First-principles data

Ge2MgN4Sn (No. 8), at 5 GPa by r²SCAN => atomic volume 13 Å³ per atom
As4Ga5Sb (No. 44), biaxially strained by +1.5% in the (010) plane by CHGNet 0.3.0 (machine-learned potential) => atomic volume 25 Å³ per atom
Ti4HfCN4 (R3m), +2% uniaxial strain along [11-20] by GFN1-xTB (tight binding) => atomic volume 10 Å³ per atom
AlGaP2 (No. 160) by PBE+D3(BJ) => atomic volume 20 Å³ per atom